Computed values

tetragonal lanthanum copper oxysulfide in P4/nmm by HSE06 => calculated band gap 2.77 eV [experiment: band gap 3.1 eV (ZrCuSiAs type)]